Q: What does r²SCAN+rVV10 give for wurtzite Al0.75Y0.25N(0001) sandwiched between short-circuited Zr-terminated ZrB2(0001) electrodes (single-domain ordered alloy film of 8 cation planes, less abundant cation in zigzag chains, atomically sharp contacts to AlB2-type ZrB2 strained to the film) (remark: not checked against measurements)?
A: The lower principal value of the electrode's lattice-mismatch strain when fitted to the film (positive if stretched) is 1.6 % and the maximum principal strain of the electrode matched to the film (tensile positive) is 5.6 %.

Q: What does r²SCAN+rVV10 give for a 6-atom Ni cluster on TiN(111), with a full layer of F in the places of the next N (unreacted with the surface) (remark: this method missed its lab check; a larger cell may hold a lower, longer shape; rests on an intact structure that is metastable against reacting with the surface; an idealized termination; the flat form isn't level)?
A: The heaped or upright minus flat-lying energy difference is -1.07 eV.